Simulation summary

r2SCAN meta-GGA gives LaRh2Ge2 [I4/mmm] a phonon-limited resistivity at 300 K along the best direction in r2SCAN, with any correction for spin-orbit coupling of 12.99 μΩ cm.

r2SCAN meta-GGA gives La3As2S [Immm] a phonon-limited resistivity at 300 K along the best direction in r2SCAN, with any correction for spin-orbit coupling of 21.28 μΩ cm.

r2SCAN meta-GGA gives hexagonal barium magnesium silicide (Ba$_2$Mg$_6$Si$_3$) [P$\bar{6}$2m, #189] a phonon-limited resistivity at 300 K along the best direction in r2SCAN, with any correction for spin-orbit coupling of 61.83 μΩ cm.

r2SCAN meta-GGA gives tetragonal cadmium gallium oxide (Cd$_3$GaO$_4$) [I$\bar{4}$2m, #121] a phonon-limited resistivity at 300 K along the best direction in r2SCAN, with any correction for spin-orbit coupling of 26.54 μΩ cm.